Calculated properties

compound  space group  method  remark  result
Ru4GeSi  P-6m2  SevenNet-0 (machine-learned potential)  -  second-order elastic constant C11 255.5 GPa; second-order elastic constant C12 311.2 GPa; second-order elastic constant C13 193.8 GPa; second-order elastic constant C33 314.9 GPa; second-order elastic constant C44 16.92 GPa
Mg₂AgCd  Fm3̄m, cubic  SevenNet-0 (machine-learned potential)  -  second-order elastic constant C11 48.71 GPa; second-order elastic constant C12 49.74 GPa; second-order elastic constant C44 17.26 GPa
ZnSnO₂  P4mm, tetragonal  MACE-MPA-0+D3(BJ) (machine-learned potential)  doubtful: the cell is unstable against strain in DFT  second-order elastic constant C11 101.2 GPa; second-order elastic constant C12 63.90 GPa; second-order elastic constant C13 6.50 GPa; second-order elastic constant C33 17.69 GPa; second-order elastic constant C44 -1.99 GPa
Na₂TaNbO₆  R3̄, rhombohedral  PBEsol  doubtful: the cell is unstable against strain in DFT  second-order elastic constant C11 253.3 GPa; second-order elastic constant C12 81.46 GPa; second-order elastic constant C13 85.13 GPa; second-order elastic constant C33 254.5 GPa; second-order elastic constant C44 -17.29 GPa